Computed values

With r2SCAN meta-GGA, we obtain for BaAgF6 (P-1) an average electron effective mass of 9.00 m_e.

With r²SCAN+rVV10, we obtain for tetragonal PbSnF4 an average electron effective mass of 0.67 m_e.

With r²SCAN+rVV10, we obtain for SrTeCl6 (R-3) an average electron effective mass of 1.40 m_e.

Calculations on CsNaAl2Cl8 (R-3) with r²SCAN+rVV10 yield an average electron effective mass of 0.44 m_e.

With r²SCAN+rVV10, we obtain for Cs3Rb2H5 (C2/m) an average electron effective mass of 0.67 m_e.

With r²SCAN+rVV10, we obtain for RhAsS4 (C2/m) an average electron effective mass of 0.54 m_e.

Calculations on Th6IrCl15 (Im-3m) with r²SCAN+rVV10 yield an average electron effective mass of 8.60 m_e.

With r²SCAN+rVV10, we obtain for C14H18Cl2N2Pt (P21/c) an average electron effective mass of 7.50 m_e.